Calculations on Zr(HPO₄)F₂ [#12] with r²SCAN+rVV10 yield a shear modulus G of 19 GPa and a Young's modulus E of 51 GPa. With r²SCAN, we obtain for MnNbMo6S16 [P-6m2] (remark: the magnetic order is undecided) a magnetization M of 0.03 μB/atom. With r²SCAN+rVV10, we obtain for CdBiAs [#24] a shear modulus G of 18 GPa and a Young's modulus E of 46 GPa. With r²SCAN+U, by a search for non-collinear orders, we obtain for FeMoO₃ [#148] a net magnetic moment (non-collinear calculation) of 0.00 μB per formula unit. With r²SCAN+U, we obtain for farringtonite-type cobalt orthophosphate an average voltage vs. Li down to 1.5 V of 2.68 V, a capacity for lithium uptake on discharge to 1.5 V of 438 mAh/g, a relative volume change upon reaction with lithium down to 1.5 V of 16 % and a fraction of the capacity that full reduction of Co could account for of 100 %. Calculations on Ni₂VTe₂ [#99] with r²SCAN yield a mean atomic volume of 18.9 Å³/atom. With r²SCAN, we obtain for Ca₂₁Bi₈Br₁₈ [#225] a shear modulus G of 15 GPa and a Young's modulus E of 36 GPa. Calculations on LaYTiO₅ [#14] with r²SCAN yield a mean atomic volume of 13.0 Å³/atom.